Simulation summary

- CuPt-type In0.5Al0.5P: TPSS effective mass of electrons 0.32 m_0